First-principles data

Ti₂MoSn (100) (No. 123), terminated by half a layer of Ti, with MoSn beneath by DFT-r2SCAN -> half the trace of the surface stress tensor (tensile positive) 1.6 N/m
Y₅Fe₂Te₂ (010) (No. 63), terminated by 2 Y, with Fe beneath by r2SCAN+rVV10 -> half the trace of the surface stress tensor (tensile positive) 0.9 N/m